Computed values

Within PBEsol + defect scattering theory, Mg on Cu's site in Cu (space group Fm-3m) is found to have a dilute-limit defect resistivity per at.% of 0.680 μΩ cm per at.%.
Within r²SCAN+rVV10, the reaction Hf(NEtMe)4 → Hf(NEtMe)3* + NEtMe* (dissociative adsorption) on bare Si(100), with buckled dimers (p(2×2)) (surface cell area 1.18 nm²) (remark: crowded by its periodic images; the saddle may be that of another motion) is found to have a R(Hf-Si) in the transition-state geometry, new bond of 3.47 Å, a R(N-Si) in the transition-state geometry, new bond of 2.73 Å, a d(Hf–N) at the TS (bond cleaved) of 2.07 Å and a lower bound on the imaginary vibrational wavenumber of the transition state of 55 cm-1.
Within DFT (r2SCAN), interstitial H in amorphous InGaZnO4 (cooling rate of 3 × 10¹² K/s) (-1 charge state, OH with O bonded to Ga×2 (1.84/1.99 Å), d(H···O) = 1.54 Å to the next O) (remark: a learned potential made the glass; this method's wavenumbers just missed their lab check) is found to have a harmonic O-H stretching frequency of 2740 cm-1, a r(O–H) of 1.017 Å and a q_Bader(H) of 0.64 e.
the aqueous [PtCl2(OH)3(H2O)]⁻/[PtCl2(OH)(H2O)]⁻ redox couple (reduction consumes 2 H⁺ and 2 e⁻ and releases 2 H2O) was studied in ωB97M-V/SMD//B3LYP-D4 with no outer waters (remark: this method missed its lab check; the method's mean absolute error on like measurements is 0.49 V), where its standard reduction potential vs. SHE equals 1.18 V.
Within ωB97M-V//ωB97X-D3(BJ), the dissociative attachment process e + CF3CH2OH → F + CF2CH2OH⁻ in the gas phase (parent molecule: 2,2,2-trifluoroethanol) (remark: not checked against measurements) is found to have a reaction threshold energy from thermochemistry at 0 K of 4.22 eV.
Mg/Zr co-substituted wurtzite AlN with cation-site fractions of 16.7% Mg and 16.7% Zr (film orientation (0001), +1% biaxial strain, Al32Mg8Zr8N48 simulation cell, one quasi-random structure) was studied in DFT (r2SCAN) (remark: the same calculation in r2SCAN+rVV10 missed its lab check), where its high-frequency relative permittivity ε∞ perpendicular to c equals 4.92 and its electronic dielectric constant along [0001] equals 5.14.
Within HSE06-D3(BJ)//r²SCAN+rVV10, the reaction O-[C3H9Si]* + MoO2Cl2 → O-MoOCl2(O[C3H9Si])* at a full inhibitor layer of (dimethylamino)trimethylsilane (bound by SiMe3(NMe2) + H* → SiC3H9* + C2H7N; 2.7 per nm²) on a-Al2O3 with an OH site density of 7.2 sites/nm² (1.11 nm² surface unit cell) (remark: not checked against measurements; one patch of a glass that a learned potential made; the slab has a lower form) is found to have a transition-state energy relative to the separated reactants of 0.42 eV, an Ea from the adsorbed state of 1.27 eV and a reaction energy from the separated reactants to the adsorbed products of -1.43 eV.
Within LAK on r²SCAN geometries, an In atom (bonded to 5 O; to 6 O without the defect; 2.72 Å from the defect) at interstitial H (charge -1; as a hydroxyl; nearest metals Zn at 2.4 Å, In at 2.6 Å, In at 2.7 Å, In at 2.7 Å and In at 2.8 Å) in amorphous multicomponent oxide with In, Ga and Zn cations in a mole ratio of 5:1:3 (remark: such values missed their lab check, which had only other elements; a learned potential made the glass; it may ionize in a larger cell; metals trap two of the electrons, and in HSE06 such forms are almost never as stable as charge +1) is found to have a ¹¹⁵In quadrupole coupling C_Q (eQV_zz/h) of -168 MHz.